DFT results

According to DFT-r2SCAN, LaRh2Zn4 in I4/mmm (fixed LaRh2Cu4 cell) has an avg. NN distance rNN of 2.531 angstrom and a mean Zn-site bond distance (CN = 9) of 2.659 angstrom.

At the DFT (LDA) level, CaMgZnAl in F-43m (at 6 GPa) shows an atomic volume of 17.9 Å3/atom.